Computed values

compound; symmetry; system; functional; remark; result
hexagonal La2O3; P-3m1, no. 164; N-Sr pair (N(O)–Sr(La)), charge +3, spin 1/2, on the O site with 4 La at a mean 2.39 Å, about C1 symmetry, nucleus: La with 6 O at 2.34 to 2.64 Å and 1 N at 3.29 Å, 3.29 Å from the atom with the most spin; HSE; -; "N↑ − N↓ in the atom's Voronoi cell 0.004 electrons; site-projected net spin of p character (PAW sphere) 0.001 electrons; integrated d spin density inside the atomic PAW sphere 0.001 electrons"
amorphous Ga-Zn oxide (Ga:Zn = 5:1); -; "O atom (bonded to 3 Ga; 2.74 Å from the defect) at interstitial H (charge +1; as a hydroxyl; nearest metals Ga at 2.3 Å, Ga at 2.4 Å, Ga at 2.7 Å, Ga at 2.9 Å and Ga at 3.1 Å)"; r²SCAN; "such values missed their lab check; a learned potential made the glass"; "electric quadrupole coupling constant C_Q of the O-17 nucleus 5.25 MHz; η (EFG) 0.39"
CH3NCCH2 adsorbed on Al/Cu-terminated η2-CuAl(001) (axes b < c < a); -; -; rev-vdW-DF2; -; "ΔZPVE on adsorption 0.08 eV; sum of net atomic Bader charges over the adsorbate -1.58 e; ΔΦ upon adsorption (1 adsorbate per 1.23 nm²) -0.18 eV; highest-frequency harmonic mode of the adsorbate 3045 cm⁻¹"
a-GaZnO (Ga:Zn = 1:1); -; "Zn atom (neighbours O at 1.95, 2.00 and 2.00 Å; H at 1.73 Å; nearest metal Ga at 2.93 Å; 1.73 Å from the defect) at an O vacancy holding one H (charge +1; as H on metal; the missing O was bonded to 1 Ga and 3 Zn; nearest metals Zn at 1.7 Å, Zn at 2.0 Å, Ga at 2.1 Å, Zn at 2.9 Å and Ga at 3.4 Å)"; HSE06 ΔSCF on r²SCAN geometries; "not checked against measurements; a learned potential made the glass; without the cell's charged background, about 0.2 eV higher per unit of positive charge"; zinc 2p core-level binding energy minus its mean value in the film without defects 0.36 eV
a-GaZnO (Ga:Zn = 1:2); -; Zn atom (bonded to 4 O at 1.88 to 2.14 Å), defect-free, quenched sample 6; r²SCAN; "such values missed their lab check; a learned potential made the glass"; "⁶⁷Zn C_Q 26.8 MHz; η (EFG) 0.53"
the transition state of the gas-phase addition OsO4 + N2H4 → OsO3(NH2NH)(OH); -; singlet path; ωB97X-D3(BJ); -; "abs(ν_imag) 1215 cm⁻¹; Hirshfeld charge of the first reactant fragment -0.13 e"
Al3Sc; Pm-3m; free-standing 3.07 nm thick (111) film, 13 atomic layers, with 3.5 O atoms/nm² adsorbed in an ordered layer on the top face, 300 K, current along [10-1], by projection on atomic spheres; r²SCAN; -; "relative contribution of atomic layer 12 from the top (aluminum and scandium) to the ballistic conductance 8.4 %; relative contribution of atomic layer 13 from the top (aluminum and scandium) to the ballistic conductance 8.8 %"
AlN(10-10) surface with one terminal Al-F bond per top-layer Al and one terminal N-H bond per top-layer N; -; "etch step *Al + *NH2 + HBr(g) → *Al-Br + NH3(g) (HBr turning NH2 into NH3; once the site has reacted with 1 HBr), 0.93 nm² cell"; HSE06-D3(BJ)//r²SCAN+rVV10; "includes the relief of any strain from the step before; the reference surface relaxed to a lower form"; "computed gap between the highest occupied and lowest unoccupied levels of the thin slab, surface states included, after the step and loss of any gaseous product 4.90 eV; highest occupied energy level of the slab relative to vacuum after the reaction step and removal of any gaseous product -8.45 eV; lowest unoccupied energy level of the slab relative to vacuum after the reaction step and removal of any gaseous product -3.54 eV"
Si0.5Ge0.5(100)-(2×1) with its dimer atoms each bearing one Cl; -; etch step Cl(g) → Cl (on its neighbour Si), with none of the surface's bonds parted (the first reaction of Cl• near the Si-Si back bond of (*GeCl)(*Si)2SiCl), near the site: one Si atom starts bonded to Si at 2.35, Ge at 2.38, Ge at 2.40, Ge at 2.40 Å, 1.22 nm² cell; r²SCAN+rVV10; "not checked against measurements; its electronic state is in doubt; one random arrangement of the alloy; without the halogen atom's spin-orbit coupling"; reaction energy with the separated reactants as the zero of energy -1.81 eV
β-Si3N4(0001) with 6.0 OH and 6.0 NH per nm², after replacing 0.7 OH per nm² by Br; -; reaction OH(surface) + 1/2 Br2(g) → Br(surface) + 1/2 O2(g) + 1/2 H2(g), 1.50 nm² cell; rev-vdW-DF2//r²SCAN+rVV10; "not checked against measurements; the starting surface has a lower form"; average reaction energy from zero to this coverage 2.35 eV
RuCl2(CO)3* → RuCl(CO)3* + Cl* on Ru(0001) precovered with 13.8 Al/nm²; -; 1.02 nm² cell; harmonic transition-state theory on RPBE//rev-vdW-DF2; may be too fast, as any rise to the separated fragments isn't counted; log10 of the reactive uptake coefficient per gas-surface collision at T = 300 °C 0.0
AlCpCl2* → AlCpCl* + Cl* on the Al/Co-terminated CoAl(110) surface; -; -; harmonic transition-state theory on r²SCAN+rVV10//rev-vdW-DF2; "the same calculation in rev-vdW-DF2 missed its lab check on barriers; an adsorbate's ring lies on the surface, and has nearly left its metal; the slab's lower magnetic state isn't used"; "log10(kf/s⁻¹) at 200 °C 11.9; log10(kf/s⁻¹) at 300 °C 12.0; log10(kf/s⁻¹) at 400 °C 12.1; log10 kb (s⁻¹ per site, unit coverages) at 300 °C 10.1"
m-HfO2(-111) fluorinated to 18.3 F atoms/nm²; -; one impact of a neutral 50 eV Ar atom, incident along the normal, aimed at a point 0.1 Å from the highest atom, which is F, on a line that passes 0.08 Å from F 1.8 Å above the top and 0.69 Å from Hf at the top, slab at 0 K, depths below the host's highest atom, negative above it; r²SCAN molecular dynamics; one trajectory, not a mean; "projectile kinetic energy at 0.8 fs 50.00 eV; projectile kinetic energy at 5 fs 49.85 eV; projectile kinetic energy at 9.2 fs 47.79 eV; projectile kinetic energy at 13.7 fs 33.65 eV; projectile kinetic energy at 17.1 fs 15.92 eV; projectile kinetic energy at 22.4 fs 1.70 eV"
W diffusion in the Σ9 symmetric tilt grain boundary of fcc Rh with (221) boundary plane and [1-10] tilt axis; -; -; RPBE; the same calculation in r2SCAN missed its lab check; "relative energy of substitutional W, referenced to the most stable W state there 0.00 eV; energy of the W_Rh–V_Rh pair relative to the most stable W state there 1.33 eV; energy penalty for W as an interstitial or interstitialcy relative to its most stable state there 1.92 eV"
Pd2Si; P-62m; Cr on Pd's site, the lowest of the inequivalent sites, rich limits set by the pure elements or spontaneous vacancies, ignoring other compounds; r²SCAN; not checked against measurements; "heat of solution of bulk chromium at the Pd-rich limit 0.89 eV; heat of solution of bulk chromium at the Si-rich limit -0.15 eV"
bixbyite In2O3; Ia-3, no. 206; C-H pair (C(O)–H(i)), charge 0, spin 1/2, about C1 symmetry, nucleus: O with 4 In at 2.15 to 2.24 Å, 2.94 Å from the atom with the most spin; HSE; this charge is never the stable one; site-projected net spin of p character (PAW sphere) 0.075 electrons